First-principles data

[HSE] theta-Al2O3 (C2/m), vacancy of Al, on the Al site with 4 O neighbours at a mean 1.77 Å, net spin 2 μB at charge -1 and 1 μB at charge -2, in a metastable form at charge -1: E(-1/-2) - E_VBM = 1.56 eV, E_CBM - E(-1/-2) = 5.01 eV
[LAK with a full core hole on r2SCAN geometries] amorphous In-Zn oxide (In:Zn = 2:1), O atom (neighbours In at 2.12 Å (which has 5 O), In at 2.16 Å (6 O), In at 2.18 Å (5 O), In at 2.24 Å (5 O)), defect-free, quenched sample 2, 1 eV broadening, energy scale calibrated to ZnO's measured peak (remark: such values missed their lab check; a learned potential made the glass): onset energy of the oxygen K-edge NEXAFS spectrum at the 0.25 Mb level = 531.74 eV, center of gravity of the O K-edge absorption from 528 to 548 eV = 538.35 eV, O K-edge NEXAFS peak position (1st of 3) = 533.4 eV, absorption peak position E_peak at the O K edge (peak 2 of 3) = 539.2 eV, energy of the 3rd of 3 peaks in the O K-edge XAS spectrum = 541.8 eV
[r²SCAN] amorphous gallium zinc oxide with an atomic Ga:Zn ratio of 2:1, O atom (bonded to 2 Ga and 1 Zn; 3.43 Å from the defect) at an O vacancy holding two H (charge +2; as one H on metal and a hydroxyl; the missing O was bonded to 2 Ga and 1 Zn; nearest metals Zn at 1.7 Å, Ga at 1.8 Å, Ga at 3.1 Å, Ga at 3.3 Å and Ga at 3.3 Å) (remark: such values missed their lab check; a learned potential made the glass; includes a lasting rearrangement of the glass): C_Q(¹⁷O) = 4.89 MHz, quadrupolar asymmetry parameter η_Q = 0.76
[r2SCAN+rVV10] alpha-cristobalite SiO2 (101) surface carrying 4.9 × 10¹⁴ single silanols/cm², band of the O-H stretch of OH bonded to Al and Si (mixed with the O-H stretch of weakly hydrogen-bonded OH bonded to Si; one mode per cell) at the reacting site after the step O-SiMe3* + Al2Me6 → O-Al2Me5* + SiMe4 (earlier: SiMe3(NMe2) binds at O-H and loses NMe2 as HNMe2), 1.6 nm² cell (remark: the product may have lower forms): avg. bond length (stretching bonds) = 0.968 Å, Cartesian spring constant between the bonded atoms along the internuclear axis = 47.4 eV/Å²
[rev-vdW-DF2] C adatom on Ir(111) precovered with 5.8 N atoms per nm², 1.03 nm² cell (remark: this method missed its lab check on clean surfaces): ΔE_f [CH4(g)/H2(g) reference] = 2.46 eV, change in adsorbate binding energy from the clean surface (positive = weakened, negative = strengthened) = 1.08 eV
[PBEsol ΔSCF on HSE06 geometries] amorphous Al2O3 on an amorphous In3GaZn2O8 substrate, O atom (bonded to 1 H at 0.99 Å, 1 Zn at 2.00 Å and 2 In at 2.17 to 2.18 Å; bonded to the added H; 7.3 Å into the amorphous In3GaZn2O8 from the interface) at interstitial H (charge +1; 6.8 Å into the amorphous In3GaZn2O8 from the interface) in a stack (remark: atoms' shifts narrowly missed their lab check; one small model of the interface): O 1s XPS peak shift toward higher binding energy from the average position inside the amorphous In3GaZn2O8 before the defect is introduced = 1.33 eV, O 1s core-level shift in the initial-state approximation, relative to the average for atoms inside the amorphous In3GaZn2O8 in the absence of the defect = 0.62 eV, ΔBE(O 1s), final-state component, w.r.t. avg. BE inside defect-free a-In3GaZn2O8 = 0.71 eV
[r2SCAN+rVV10//rev-vdW-DF2] reaction Ni(acac)2* → Ni(CH3C(O)CC(CH3)O)(acac)* + H* on Al/Ni-terminated NiAl(110) precovered with 3.0 C2H5 per nm², 1.64 nm² cell, acac: acetylacetonate (remark: the same calculation in rev-vdW-DF2 missed its lab check on clean surfaces' barriers; any barrier to entering the layer is left out): transition-state level on the energy profile, with the gas-phase reactant as zero = 0.03 eV
[r2SCAN+rVV10] bare α-MoO3(010), ligand transfer O* + SOF2 → O-SOF* + F*, which hands F to a top Mo atom (originally bonded to 6 O), 1.29 nm² cell (remark: the slab may be too thin): difference in zero-point energy between the transition state and the adsorbed state (TS minus adsorbed) = -0.02 eV, ZPE correction to the transition-state energy (vs. separated reactants) = 0.00 eV, zero-point energy change upon adsorption prior to reaction = 0.02 eV, zero-point correction to ΔE_r, infinitely separated reactants to product = 0.04 eV
[r2SCAN on HSE06 geometries] rock-salt MgO, Ga–H defect pair (Ga_Mg–H_i), charge -1, spin 1/2, about C3v symmetry, nucleus: Ga with 1 H at 1.61 Å, part of the defect and with the most spin (remark: this charge is never the stable one): ⁶⁹Ga nuclear quadrupole coupling eQV_zz/h = -50.0 MHz, atomic spin population (Voronoi partitioning) = 0.407 electrons
[HSE06 on r2SCAN+rVV10 geometries] rock salt Zn0.67Mg0.33O with Sr on 16.7% of the cation sites, stress-free, one quasi-random Zn24Mg16Sr8O48 cell (remark: the same calculation in r2SCAN+rVV10 missed its lab check): total energy difference with respect to the wurtzite phase = 117.1 meV per formula unit
[transition-state theory with Eckart tunneling on ωB97M-V//ωB97X-D3(BJ)] abstraction SiBr4(g) + GeH3(g) → SiBr3(g) + GeH3Br(g): log10 of the high-pressure-limit rate constant (cm³ molecule⁻¹ s⁻¹) at 100 °C = -20.1, log10 of the high-pressure-limit rate constant (cm³ molecule⁻¹ s⁻¹) at 200 °C = -18.7, log10 of the high-pressure-limit rate constant (cm³ molecule⁻¹ s⁻¹) at 300 °C = -17.7, log10 of the high-pressure-limit rate constant (cm³ molecule⁻¹ s⁻¹) at 400 °C = -17.0
[r2SCAN ΔSCF on r2SCAN+rVV10 geometries] bare anatase TiO2(101), surface Ti atom (bonded to 5 O, and to N of the adsorbate; 0.3 Å below the adsorbate-free surface's top heavy atom) beside the adsorbed product of the step Ta(NMe2)5 → Ta(NMe2)4* + NMe2*, coverage 0.86 per nm² (remark: its lab check passed, but had no case like this; the product may have lower forms; less sure for a transition metal in a compound): initial-state term of ΔE_B(Ti 2p3/2) relative to the substrate line = -0.58 eV